Formula & Symmetry & System & Theory & Result \\
\hline
VNbCSn & P-3m1 & - & DFT-r2SCAN & lattice parameter a 3.196 Å; unit-cell edge length c 13.33 Å \\
YZrB4 & P6/mmm & (11-20) slab, film thickness 6.4 Å & HSEsol & calculated band gap Eg 0.00 eV \\
VMnFeGa & F-43m & - & DFT-PBEsol & lattice parameter a 5.685 Å \\
LaYAgAl & P4mm & (110) slab, film thickness 7.6 Å & DFT-HSE06 & density of states N(E) averaged over approximately EF ± 0.2 eV 0.625 states/eV per atom \\